Within LDA, SnGe5Si2 [I-4] is found to have a ΔEf of 0.03 eV atom⁻¹. Within LDA, NiPt3Fe4 [P4/mmm] (remark: doubtful: it includes the strain energy of another functional's geometry) is found to have a ΔEf of -0.11 eV atom⁻¹. Within r2SCAN+SOC, Al2AgSrSi [Imm2] is found to have a ΔEf of -0.34 eV atom⁻¹. AlGa2As3 [Cc] was studied in HSE06, where its ΔEf equals -0.51 eV atom⁻¹.